Calculated properties

| Compound | Case | Theory | Remark | Result |
|---|---|---|---|---|
| interstitial O near the interface of amorphous HfO2 on amorphous InGaZn4O7 | 1.0 Å into the amorphous InGaZn4O7 from interface 2, bonded to 2 O at charge +2, bonded to 2 Hf + 1 Zn at charge -2 | HISS | one site in one model; a metastable level in HSE06; the glass itself may hold the carrier; the defect moves or rebonds away from this site; the same calculation in HSE06 missed its lab check | transition level above valence band of amorphous InGaZn4O7 (+1/0) 0.95 eV |
| single oxygen vacancy with an added NH unit near the amorphous Al2O3/amorphous InGaZn4O7 heterointerface | 0.2 Å into the a-Al2O3 from interface 1 | HSE06 hybrid DFT | one site in one model; a metastable level; the passivant doesn't stay bonded at the defect; this method missed its lab check | transition level above valence band of amorphous InGaZn4O7 (-1/-2) 2.08 eV |